| Compound | Symmetry | Case | Functional | Remark | Result |
|---|---|---|---|---|---|
| monoclinic HfO2 | P21/c | C on O's site, charge -1, spin 1/2, on the O site with 4 Hf at a mean 2.20 Å, about C1 symmetry, nucleus: O with 4 Hf at 2.13 to 2.27 Å, 2.66 Å from the atom with the most spin | DD-PBE0 on HSE06 geometries | this charge is never the stable one | ¹⁷O hyperfine coupling (A_xx + A_yy + A_zz)/3 -7.84 MHz; ¹⁷O dipolar hyperfine coupling T (A∥ = a_iso + 2T) -4.36 MHz; C_Q(¹⁷O) -0.72 MHz; spin-up minus spin-down electron count in the atom's Voronoi cell 0.025 electrons |
| alpha-Al2O3 | R-3c | defect pair of a H interstitial and an Al vacancy (H_i–V_Al), charge -1, spin 1/2, about C1 symmetry, nucleus: O with 4 Al at 1.86 to 2.08 Å, 2.29 Å from the atom with the most spin | DD-PBE0 on HSE06 geometries | - | ¹⁷O hyperfine coupling (A_xx + A_yy + A_zz)/3 -36.9 MHz; ¹⁷O dipolar hyperfine coupling T (A∥ = a_iso + 2T) -23.1 MHz; C_Q(¹⁷O) 3.36 MHz; spin-up minus spin-down electron count in the atom's Voronoi cell 0.131 electrons |
| alpha-quartz SiO2 | P3221 | defect pair of a Cu interstitial and a substitutional N impurity at the O site (Cu_i–N_O), charge -1, spin 1/2, about C1 symmetry, nucleus: O with 2 Si at 1.61 to 1.62 Å, 3.11 Å from the atom with the most spin | hybrid DFT (HSE06) | this charge is never the stable one | ¹⁷O hyperfine coupling (A_xx + A_yy + A_zz)/3 -8.07 MHz; ¹⁷O dipolar hyperfine coupling T (A∥ = a_iso + 2T) -0.97 MHz; C_Q(¹⁷O) -5.67 MHz; nuclear quadrupole coupling asymmetry η 0.12; spin-up minus spin-down electron count in the atom's Voronoi cell 0.011 electrons; PAW-sphere s spin population of the atom 0.001 electrons |
| monoclinic ZrO2 | P21/c | substitutional La impurity at the Zr site (LaZr), charge +2, spin 3/2, about C1 symmetry, nucleus: O with 2 Zr at 2.06 to 2.24 Å, 1 O at 2.31 Å and 1 La at 2.37 Å, 6.0 Å from the atom with the most spin, mean of 2 alike | r2SCAN on HSE06 geometries | a lower, rearranged state exists; in a test radical the isotropic part was over 25% off the all-electron value | ¹⁷O hyperfine coupling (A_xx + A_yy + A_zz)/3 -26.6 MHz; ¹⁷O dipolar hyperfine coupling T (A∥ = a_iso + 2T) -25.2 MHz |
| monoclinic Ga2O3 | - | defect pair of a Ga vacancy and a substitutional N impurity at the O site (VGa–NO), charge -1, spin 1/2, on the Ga site with 4 O at a mean 1.84 Å and the O site with 3 Ga at a mean 1.87 Å, about C1 symmetry, nucleus: O with 1 N at 1.34 Å and 1 Ga at 2.05 Å, 1.34 Å from the atom with the most spin | hybrid DFT (HSE06) | this charge is never the stable one | ¹⁷O hyperfine coupling (A_xx + A_yy + A_zz)/3 -27.2 MHz; ¹⁷O dipolar hyperfine coupling T (A∥ = a_iso + 2T) -44.2 MHz; C_Q(¹⁷O) -12.0 MHz; nuclear quadrupole coupling asymmetry η 0.54; spin-up minus spin-down electron count in the atom's Voronoi cell 0.249 electrons; PAW-sphere s spin population of the atom 0.005 electrons |
| ZnO | - | defect pair of a H interstitial and a Zn vacancy (H_i–V_Zn), charge +1, spin 1, about Cs symmetry, nucleus: O with 4 Zn at 1.95 to 1.98 Å, 3.04 Å from the atom with the most spin, mean of 2 alike | PBEsol on HSE06 geometries | - | ¹⁷O hyperfine coupling (A_xx + A_yy + A_zz)/3 -0.47 MHz; ¹⁷O dipolar hyperfine coupling T (A∥ = a_iso + 2T) -2.68 MHz; C_Q(¹⁷O) -0.53 MHz; spin-up minus spin-down electron count in the atom's Voronoi cell 0.040 electrons |
| rutile SnO2 | - | substitutional Fe impurity at the Sn site (FeSn), charge +1, spin 3/2, about D2h symmetry, nucleus: O with 1 Fe at 1.93 Å and 2 Sn at 2.12 Å, 1.93 Å from the atom with the most spin, mean of 2 alike | r2SCAN on HSE06 geometries | the ground state is unsure; in a test radical the isotropic part was over 25% off the all-electron value | ¹⁷O hyperfine coupling (A_xx + A_yy + A_zz)/3 -4.27 MHz; ¹⁷O dipolar hyperfine coupling T (A∥ = a_iso + 2T) 4.35 MHz |
| InGaZnO4 | P2/m | defect pair of a Zn antisite on the Ga site and a substitutional N impurity at the O site (ZnGa–NO), Ga and Zn ordered in rows, charge +3, spin 1/2, on the O site with 1 Ga and 3 In at a mean 2.15 Å, about C1 symmetry, nucleus: O with 1 N at 1.34 Å, 1 Zn at 2.10 Å and 1 In at 2.32 Å, 1.34 Å from the atom with the most spin | hybrid DFT (HSE06) | - | ¹⁷O hyperfine coupling (A_xx + A_yy + A_zz)/3 -19.3 MHz; ¹⁷O dipolar hyperfine coupling T (A∥ = a_iso + 2T) -32.8 MHz; C_Q(¹⁷O) -11.4 MHz; nuclear quadrupole coupling asymmetry η 0.27; spin-up minus spin-down electron count in the atom's Voronoi cell 0.178 electrons; PAW-sphere s spin population of the atom 0.003 electrons |
| rutile TiO2 | P42/mnm | substitutional W impurity at the Ti site (WTi), charge +1, spin 1/2, about D2h symmetry, nucleus: O with 3 Ti at 1.94 to 1.97 Å, 4.62 Å from the atom with the most spin, mean of 4 alike | hybrid DFT (HSE06) | - | ¹⁷O hyperfine coupling (A_xx + A_yy + A_zz)/3 -0.49 MHz; ¹⁷O dipolar hyperfine coupling T (A∥ = a_iso + 2T) -0.42 MHz; spin-up minus spin-down electron count in the atom's Voronoi cell 0.001 electrons |
| HfSiO4 | I41/amd | B on Si's site, charge +1, spin 1, about C2v symmetry, nucleus: O with 1 B at 1.41 Å and 2 Hf at 2.17 to 2.28 Å, 2.46 Å from the atom with the most spin, mean of 2 alike | DD-PBE0 on HSE06 geometries | a lower, rearranged state exists | ¹⁷O hyperfine coupling (A_xx + A_yy + A_zz)/3 -4.80 MHz; ¹⁷O dipolar hyperfine coupling T (A∥ = a_iso + 2T) 4.25 MHz; C_Q(¹⁷O) -4.25 MHz; spin-up minus spin-down electron count in the atom's Voronoi cell 0.094 electrons |